DFT results

ZrCl4 on hydroxylated wz-ZnO(0001) with 5.6 nm⁻² bridging OH, molecularly adsorbed at 0.92 per nm² by ωB97M-V//r2SCAN+rVV10 (remark: not checked against measurements; the slab has an unscreened polarization field; a bond of the surface opens) → adsorption energy (negative if bound) -3.97 eV
amorphous InGaZnO4 of low density (5.53 g/cm³), O atom (bonded to 3 In and 1 Zn; 3.69 Å from the defect) at interstitial H (charge -1; as H on metal; nearest metals Zn at 1.6 Å, In at 2.0 Å, Zn at 3.2 Å, Zn at 3.3 Å and In at 3.7 Å) by r2SCAN (remark: not checked against measurements; a learned potential made the glass; usually not the lowest form at this charge; without the cell's charged background, about 0.2 eV higher per unit of positive charge; with the core hole its sign may differ) → initial-state O 1s binding-energy shift (relative to its element's mean in the defect-free film) 0.20 eV, initial-state O 1s binding-energy shift (relative to the same atom without the defect) -0.07 eV
aqueous cleavage of the Si-O bond of Si(OH)2-O in the ring Si(OH)2O(Si(OH)2O) (a cluster model of strained SiO2) by OH⁻, 3 additional explicit waters, etchant concentration 1 mol/L, associative mechanism, alternative to the lowest-energy path located by ωB97M-V/C-PCM//B3LYP-D4 (remark: this method missed its lab check) → Gibbs energy barrier at 25 °C (largest rise from the reactants or any minimum reached first) 57.7 kJ/mol
NO on H-terminated Si0.5Ge0.5(100)-(2×1), with one H per dimer atom, molecularly adsorbed at 0.82 per nm² by r2SCAN+rVV10 (remark: one random arrangement of the alloy; at best metastable, as a reacted form is lower in r2SCAN+rVV10) → shortest nonbonded distance from adsorbate N to surface Ge 3.02 Å, largest change in N-O bond length on adsorption 0.006 Å